formula & case & theory & remark & result \\
\hline
thermal ALD of Mo on Mo(110) from Mo(acac)3, then O3 & doses: 10 Pa for 2 s then 100 Pa for 10 s, with 5 s purges, acac: acetylacetonate & a mean-field microkinetic model on RPBE//rev-vdW-DF2 (worse than guessing on published processes) & this model missed its lab check; the precursor already loosens a ligand as it lands; the model has no sink for the precursor's carbon, so any that stays limits growth; saturation is unsure, as dense layers rebuild the surface; self-limited growth & net number of Mo atoms deposited per unit area per cycle at 400 °C 0.80 atoms/nm² \\
Mo(N(CH$_{3}$)$_{2}$)4/purge/SiH$_{3}$N(CH$_{3}$)$_{2}$/purge thermal ALD process for Mo$_{3}$Si on Mo$_{3}$Si(110) (Si termination) & doses: 10 Pa for 2 s then 100 Pa for 10 s, with 5 s purges & a mean-field microkinetic model on RPBE//rev-vdW-DF2 (worse than guessing on published processes) & this model missed its lab check; growth from the precursor alone may be false; the model has no sink for the precursor's carbon, so any that stays limits growth; saturation is unsure, as dense layers rebuild the surface; no growth of Mo3Si; that may be false, as this functional puts deposition too far uphill & net number of Mo atoms deposited per unit area per cycle at 100 °C 0.00 atoms/nm²; net number of Si atoms deposited per unit area per cycle at 100 °C 0.00 atoms/nm²; net number of Mo atoms deposited per unit area per cycle at 200 °C 0.00 atoms/nm²; net number of Si atoms deposited per unit area per cycle at 200 °C 0.00 atoms/nm²; net number of Mo atoms deposited per unit area per cycle at 300 °C 0.00 atoms/nm²; net number of Si atoms deposited per unit area per cycle at 300 °C 0.00 atoms/nm² \\